DFT results

Formula; Space group; Method; Remark; Energy of mixing from NaBaAgSnS4 and NaBaAgSnTe4 in the I-4 structure [meV/atom]
NaBaAgSnTe2S2; C2; SCAN; doubtful: it includes the strain energy of another functional's geometry; 14.67
NaBaAgSnTe3S; P1; DFT (LDA); doubtful: it includes the strain energy of another functional's geometry; 11.19